Simulation summary

* RbMnCl4 in R-3, No. 148, transition: Curie: r2SCAN+U fit to orders mean-field estimate of the Curie point from Jij fitted to spin-configuration energies 397 K, Curie-Weiss temperature from energy mapping 397 K, magnon bandwidth W from a fit to the energies of magnetic configurations 99 meV, spin-wave stiffness D from energy mapping 224 meV Å²
* nickel(III) fluoride (NiF3) in C2/c, No. 15, transition: Curie: r2SCAN+U fit to orders, mean field mean-field estimate of the Curie point from Jij fitted to spin-configuration energies 291 K